DFT results

CaCu5-type SrCu5 (No. 191), (10-10)-oriented surface
functional: DFT-r2SCAN
surface energy per unit area: 1.08 J/m^2

CaAu (No. 63), (010)-oriented surface
functional: DFT-PBE
surface energy per unit area: 0.55 J/m^2

SrCuSi (No. 194), (10-11)-oriented surface
functional: r2SCAN+rVV10
surface energy per unit area: 1.16 J/m^2

Ti5NiSb2 (No. 140), (110)-oriented surface
functional: DFT-r2SCAN
surface energy per unit area: 1.43 J/m^2

AlOF (P21/c), (110) surface
functional: DFT-r2SCAN
surface energy per unit area: 0.93 J/m^2

YMgIn (P-62m), (20-21) surface
functional: DFT-PBE
surface energy per unit area: 1.04 J/m^2

TiW3 (No. 71), (001)-oriented surface
functional: DFT-r2SCAN
surface energy per unit area: 3.18 J/m^2

rocksalt ScAs (No. 225), (100)-oriented surface
functional: DFT-PBE
surface energy per unit area: 0.65 J/m^2

Cs2CuHSe2 (No. 12), (110)-oriented surface
functional: r2SCAN+rVV10
surface energy per unit area: 0.26 J/m^2

HfZr2 (C2/m), (201) surface
functional: DFT-r2SCAN
surface energy per unit area: 2.01 J/m^2

MoCoP (No. 62), (111)-oriented surface
functional: DFT-r2SCAN
surface energy per unit area: 2.39 J/m^2

RbLiIr4B4 (No. 123), (001)-oriented surface
functional: DFT-PBE
surface energy per unit area: 0.32 J/m^2

LaH2 (No. 156), (0001)-oriented surface
functional: r2SCAN+rVV10
surface energy per unit area: 0.74 J/m^2

Ta5Ga3 (No. 193), (0001)-oriented surface
functional: DFT-r2SCAN
surface energy per unit area: 2.21 J/m^2

La2O2Te (No. 139), (103)-oriented surface
functional: DFT-r2SCAN
surface energy per unit area: 0.68 J/m^2

BaLa2Cu6 (No. 191), (10-13)-oriented surface
functional: DFT-r2SCAN
surface energy per unit area: 0.84 J/m^2